Within r2SCAN meta-GGA, Re at the bcc Mo Σ5 (310)[001] symmetric tilt GB (A = 0.78 nm² per solute) (remark: not checked against measurements) is found to have an energy change on moving the solute from a substitutional site in bulk Mo to its most stable site on either fracture surface of 0.00 eV. Within r2SCAN ΔSCF, an In atom (neighbours O at 2.10, 2.12, 2.12, 2.23, 2.42 and 2.52 Å; nearest metal Zn at 3.27 Å; 3.18 Å from the defect) at interstitial H (charge +1; as a hydroxyl; nearest metals Zn at 2.5 Å, In at 2.7 Å, In at 2.8 Å, In at 3.2 Å and In at 3.2 Å) in a-InGaZnO (In:Ga:Zn = 2:1:1) (remark: not checked against measurements; a learned potential made the glass; without the cell's charged background, about 0.2 eV higher per unit of positive charge) is found to have an In 3d XPS binding energy shift vs. the mean over In atoms in the defect-free film of 0.00 eV. Within HSE06 on r2SCAN geometries, Mg-doped GaN (P63mc, 6.25% of Ga sites substituted, 2.7×10²¹ cm⁻³) (periodically repeated neutral dopants, lattice constants fixed at the undoped r2SCAN values, no SOC) (remark: not checked against measurements) is found to have a free-hole-to-acceptor ratio p/N$_A$ of 1 and a computed bandgap of the undoped material of 3.199 eV. Within B3LYP-D4/C-PCM, the third transition state for cleavage of the Si–Ge bond in the SiGe cluster model SiH$_2$(OH)-GeH$_3$ by HF$_2$⁻ in aqueous solution (3 further explicit waters, etchant at 1 mol/L, associative path; at this point: H transfer) is found to have a Si–Ge distance to the leaving group of 7.486 angstrom and a modulus of the imaginary frequency ω$_i$ of 790 cm⁻¹. Within ωB97M-V//ωB97X-D3(BJ), gaseous SnMe3(iPr) (name: isopropyltrimethyltin) is found to have a C 2p character of the vertically ionized orbital of 62 %, a Sn 5p character of the vertically ionized orbital of 17 %, a H 1s character of the vertically ionized orbital of 16 % and a r$_{rms}$ of the orbital vacated on vertical ionisation of 2.0 angstrom. Within HSE06 on r2SCAN+rVV10 geometries, orthorhombic Pca2_1 HfO$_2$:Zr with Zr on 25% of cation sites and the dopants put into adjacent cation planes in turn, the planes normal to the polar phase's c axis (stress-free Hf$_{24}$Zr$_8$O$_{64}$ supercell, uniform polarization switching through the Pbcm phase, oxygen passing through the cation planes) is found to have a computed band-gap energy (at the transition state) of 5.8 eV. The N–N complex (N$_{Se}$–N$_{Se}$) in 2H-tungsten(IV) selenide (2H polytype, at the measured lattice, charge 0, atom: W with 2 N at 2.00 Å and 4 Se at 2.56 to 2.59 Å, 2.0 Å from the defect) was studied in HSE06 ΔSCF on r2SCAN geometries (remark: such values missed their lab check, which had only other elements), where its W 4f binding energy shift with respect to the pristine bulk equals 0.44 eV. Within PBEsol + Boltzmann transport with a constant relaxation time, LaNiIn$_4$ (Cmcm, No. 63) (r2SCAN-optimized geometry with lattice parameters a < c < b) (remark: the same calculation in r2SCAN missed its lab check on Hall coefficients for a constant mean free path; a component's sign depends on the scattering that is assumed) is found to have an initial slope dρ_H/dB of the ordinary Hall resistivity for B ∥ a at 295 K (negative if electron-like) of 1.34 ×10⁻¹⁰ m³/C, an ordinary Hall coefficient for B ∥ b and ω$_{cτ}$ ≪ 1 at 295 K (R$_H$ < 0 for electrons) of 2.28 ×10⁻¹⁰ m³/C, a low-field ordinary Hall coeff. (295 K, B ∥ c, n-type negative) of 1.95 ×10⁻¹⁰ m³/C and a directional mean of the ordinary Hall coefficient for ω$_{cτ}$ ≪ 1 at 295 K (R$_H$ < 0 for electrons) of 1.86 ×10⁻¹⁰ m³/C. Within DFT (PBEsol), a 6-atom Au cluster on monolayer h-BN (lowest form found, unreacted with the surface) (remark: the same calculation in r2SCAN+rVV10 missed its lab check) is found to have a −E$_{form}$ per atom of the adsorbed cluster, relative to isolated adatoms (positive = stable) of 1.92 eV, a dissociation energy for loss of one atom as an isolated adatom of 3.25 eV, an E$_f$/atom, referenced to the bulk metal of 1.41 eV, a per-atom atomisation energy of the adsorbed cluster into gas-phase atoms, leaving the clean slab of 2.33 eV, a splitting energy into 4-atom + 2-atom adsorbed clusters of 2.07 eV and a splitting energy into 3-atom + 3-atom adsorbed clusters of 3.48 eV. HfCl4 adsorbed on a full inhibitor layer of aniline (bound by aniline → C6H6N* + ½ H2; 1.9 per nm²), less one molecule per cell, on clean (0001) facet of Ru (1.57 nm² of surface per supercell) was studied in transition-state theory on rev-vdW-DF2//r2SCAN+rVV10 (remark: not checked against measurements; with estimated vibrations), where its Arrhenius activation energy of molecular desorption at 250 °C equals 2.87 eV, its log10 of the first-order rate constant for molecular desorption in s⁻¹ at 150 °C equals -16.6, its log10 of the first-order rate constant for molecular desorption in s⁻¹ at 250 °C equals -10.1 and its log10 of the first-order rate constant for molecular desorption in s⁻¹ at 350 °C equals -5.7. The reaction MoCp2H2 → MoH(C5H5)2* + H* (MoCp2H2 = bis(cyclopentadienyl)dihydridomolybdenum) on amorphous TiO2 with 4.1 OH per nm² (1.46 nm² cell) was studied in r2SCAN+rVV10 (remark: not checked against measurements; one patch of a glass that a learned potential made), where its reaction energy before product desorption, relative to the separated reactants equals 0.13 eV. cleavage of hydrogen from surface-bound CH$_3$CHCH, with CH$_2$CHCH and H both staying adsorbed, on tetragonal WSi$_2$(112) terminated by silicon was studied in rev-vdW-DF2 (remark: this method missed its lab check), where its energy barrier for the surface reaction from the adsorbed initial state equals 0.68 eV. rock salt scandium monoarsenide (Fm$\bar{3}$m, No. 225) (after r2SCAN structural relaxation) was studied in r2SCAN + SOC + Boltzmann transport with a constant mean free path (remark: not checked against measurements), where its transverse Lorentz-force magnetoresistance Δρ/ρ (mean over three axes, B × MFP = 100 T nm) equals 1.2 %, its transverse Lorentz-force magnetoresistance Δρ/ρ (mean over three axes, B × MFP = 1000 T nm) equals 73 %, its orbital magnetoresistance with field parallel to current (average of three axes, B times mean free path = 100 T nm) equals 0.060 % and its orbital magnetoresistance with field parallel to current (average of three axes, B times mean free path = 1000 T nm) equals 1.2 %. N interstitial migration in rhodium monosilicide (Pnma, No. 62) (∥ [010], fastest axis) was studied in r2SCAN + harmonic transition-state theory (remark: not checked against measurements), where its common logarithm of the diffusion constant in m² s⁻¹ at 100 °C equals -18.3, its common logarithm of the diffusion constant in m² s⁻¹ at 400 °C equals -13.0, its common logarithm of the diffusion constant in m² s⁻¹ at 800 °C equals -10.5, its Arrhenius activation energy E$_a$ of diffusion at 400 °C equals 0.89 eV and its base-10 logarithm of the Arrhenius prefactor for diffusion in m²/s at 400 °C equals -6.4. Within r2SCAN meta-GGA, a freestanding 1.06-nm-thick (110)-oriented thin film of IrAl (Pm$\bar{3}$m, No. 221) (conduction along [001] at 300 K, 5 atomic planes thick) (remark: not checked against measurements) is found to have a ballistic electrical conductance per unit width with a rigid -0.2 eV shift of the Fermi level of 11.5 G₀/nm, a ballistic electrical conductance per unit width with a rigid -0.1 eV shift of the Fermi level of 11.2 G₀/nm, a ballistic electrical conductance per unit width with a rigid +0.1 eV shift of the Fermi level of 9.98 G₀/nm and a ballistic electrical conductance per unit width with a rigid +0.2 eV shift of the Fermi level of 9.24 G₀/nm. antipolar orthorhombic (Pbca) ZrO2 (clamped to the polar phase's (001) plane at +3% biaxial strain, in its own lowest orientation) was studied in DFT (PBEsol) (remark: not checked against measurements), where its computed band-gap energy equals 3.6 eV. Within optB86b-vdW, 3-layer WS$_2$ with AbA CaC AbA stacking (site letters run upward through the stack, cations lowercase and anions uppercase) (remark: not checked against measurements) is found to have a vdW gap d$_{vdW}$ between layers 1 and 2 from the bottom (atomic plane to atomic plane) of 3.070 angstrom and a vdW gap d$_{vdW}$ between layers 2 and 3 from the bottom (atomic plane to atomic plane) of 3.070 angstrom. the (32$\bar{5}$2) twin interface in Hf (hcp) was studied in r2SCAN meta-GGA (remark: not checked against measurements; a lower structure may exist; may depend on the cell's size; the boundary is a wide layer), where its work of decohesion to relaxed, pristine free surfaces equals 3.23 J/m2. Within ωB97X-D3(BJ), gaseous SiH2(OtBu)⁻ (singlet, anion of: (tert-butoxo)dihydridosilicon) is found to have a Hirshfeld partial charge on silicon of -0.25 e, a Hirshfeld atomic charge of each terminal H bound to the Si centre of -0.16 e and a net Hirshfeld charge on the OtBu ligand of -0.42 e. An In atom (neighbours O at 2.10, 2.11, 2.14, 2.16, 2.31 and 2.37 Å; nearest metal In at 2.99 Å; 4.02 Å from the defect) at an O vacancy holding one H (charge 0; as H on metal; the missing O was bonded to 2 In, 1 Ga and 1 Zn; nearest metals In at 1.9 Å, In at 2.0 Å, In at 2.6 Å, In at 2.8 Å and Ga at 3.4 Å) in a-InGaZnO (In:Ga:Zn = 2:3:1) was studied in r2SCAN meta-GGA (remark: not checked against measurements; a learned potential made the glass; this method's Ga and In couplings were 30 to 70% too small in two measured radicals; the isotropic part lacks core polarization; this form is never the stable one in HSE06), where its Fermi contact term for ¹¹⁵In equals 72.4 MHz, its ¹¹⁵In hyperfine interaction along the principal axis of weakest coupling equals 71.6 MHz, its intermediate-magnitude principal value of the ¹¹⁵In hyperfine tensor equals 72.0 MHz and its strongest principal hyperfine coupling to the indium-115 nucleus equals 73.6 MHz. Within r2SCAN+rVV10, a surface Mo atom (bonded to 3 N; 2.2 Å below the surface's top heavy atom; one of 16 alike) of bare β-Mo2N(001) is found to have a length of the shortest molybdenum–nitrogen bond of 2.13 angstrom and a maximum bond distance r$_{max}$(Mo–N) of 2.18 angstrom. An In atom (neighbours O at 2.07, 2.15, 2.19, 2.19, 2.20 and 2.48 Å; nearest metal Zn at 2.91 Å; 5.59 Å from the defect) at an O vacancy holding one H (charge 0; as H on metal; the missing O was bonded to 2 In and 2 Zn; nearest metals In at 2.0 Å, Zn at 2.0 Å, In at 2.2 Å, Zn at 2.7 Å and Ga at 3.6 Å) in amorphous In-Ga-Zn oxide (In:Ga:Zn = 5:1:6) was studied in HSE06 on r2SCAN geometries (remark: a learned potential made the glass; this form is never the stable one in HSE06), where its s-projected atomic spin population (PAW sphere) equals 0.002 electrons, its p-electron spin moment of the atom within its PAW sphere equals 0.002 electrons and its l = 2 spin population in the atom's PAW augmentation sphere equals 0.001 electrons. The reaction GeH2* → Ge* + H2(g) (elimination from an adsorbed fragment; the group's H leaves with one of its own H atoms) bridging neighbouring atoms of two dimers in one row (Ge and Ge) on otherwise H-terminated Si(001)-(2×1) with a top layer of Ge (slab model with a 2.36 nm² lateral cell) was studied in r2SCAN+rVV10 (remark: not checked against measurements; a lower path may exist), where its forward activation energy equals 1.63 eV and its ΔE‡_rev (adsorbed products) equals 1.09 eV. The N–N complex (N$_{O}$–N$_{O}$) in α-aluminum(III) oxide (charge +2, spin 1, about C1 symmetry, nucleus: N with 1 N at 1.28 Å and 3 Al at 1.94 to 2.25 Å, part of the defect and with the most spin) was studied in r2SCAN on HSE06 geometries, where its C$_Q$(¹⁴N) equals -1.67 MHz and its Voronoi atomic spin population ρ equals 0.793 electrons.